[GGA-PBEsol] Pb3CdTe4 (space group R-3m), neutral antisite cadmium on the tellurium sublattice (next to 3 Cd and 3 Pb), 32 atoms per supercell, pure elements as reference: formation energy = 1.75 eV
[HSE] TiMo4S8Se2, neutral vacancy on the sulfur sublattice (site 2 of 8) in a sheet, 30 atoms per supercell, pure elements as reference (remark: doubtful: it includes the strain energy of another functional's geometry): formation energy = 2.88 eV